1. K2BaMgP2O8 [No. 164], -1% (0001) biaxial strain: DFT (r2SCAN) calculated smallest direct gap 6.527 eV
2. Hf2SSe3 [P3m1]: MACE-MPA-0+D3(BJ) (machine-learned potential) shear modulus (Hill average) 24.80 GPa, Young's modulus (Hill average) 59.79 GPa, elastic constant C11 122.8 GPa, elastic constant C12 18.15 GPa, elastic constant C13 6.83 GPa, elastic constant C33 40.48 GPa
3. ordered ZnSe0.5Te0.5 [No. 115], +1% (100) biaxial strain: Stillinger-Weber (force field) volume 26 Å³/atom
4. Cs2LiLaI6 [Fm-3m]: DFT (r2SCAN) volume 46 Å³/atom
5. AlBN2 [No. 156]: DFT (PBE) static dielectric constant 11
6. BaSrZr2O6 [No. 25]: DFT-LDA calculated band gap 3.2 eV
7. GeBi4Te7 [No. 164], -1% [0001] uniaxial strain: GFN1-xTB (tight binding) volume 29 Å³/atom
8. W6Mo [No. 69], -1% (010) biaxial strain: DFT (r2SCAN) volume 16 Å³/atom
9. ZrWO5 [No. 107]: DFT (PBEsol) calculated smallest direct gap 1.379 eV
10. Pb3Zr2HfO9 [No. 6]: DFT (PBEsol) density 8.700 g/cm³, mean distance to the nearest neighbour 2.096 Å, lattice constant a 4.174 Å, lattice constant b 4.111 Å, lattice constant c 12.54 Å, β of the conventional cell 91.19 °
11. CuIn [No. 166]: DFT-LDA volume 17 Å³/atom
12. TaNb2P3 [No. 43]: DFT (PBEsol) calculated band gap 0.0 eV
13. Pd2RuCoGe2 [No. 187]: DFT (PBE) (remark: doubtful: it includes the strain energy of another functional's geometry) formation energy -0.2 eV/atom
14. Pb2ZrTiO6 [No. 25]: DFT (PBE) (remark: doubtful) electron effective mass 1.18 m_e
15. ordered GaP0.75As0.25 [No. 8]: PET-OMAD-S (machine-learned potential) volume 21 Å³/atom
16. cubic Ag2O [No. 224]: hybrid DFT (HSE06) calculated smallest direct gap 1.218 eV [experiment: band gap 1.2 eV (300 K)]
17. HgSiNAs [No. 156]: DFT (PBE) lowest optical phonon at the zone centre (negative if imaginary) 51.75 cm⁻¹
18. GeZrO3 [No. 62]: DFT (PBEsol) electron effective mass 1.30 m_e
19. TiPtSe4, atomically thin sheet: DFT (PBE) formation energy -0.7 eV/atom
20. H3AlSe3 [No. 19]: MACE-MPA-0 (machine-learned potential) formation energy -0.3 eV/atom
21. zircon-type YAsO4, under uniaxial strain of +1.6% in the [100] direction, other dimensions fixed: DFT (PBE) calculated band gap 3.6 eV
22. BaAgFeAs2 [No. 22]: DFT (PBE) volume 23 Å³/atom
23. SnPbCd2Zn4Te8 [Pm], +1.2% biaxial strain in the (010) plane: PET-MAD-S 1.6 (machine-learned potential) volume 33 Å³/atom
24. Pt2Pd2GeSi [No. 8]: PET-MAD-S 1.6 (machine-learned potential) (remark: doubtful) formation energy -0.6 eV/atom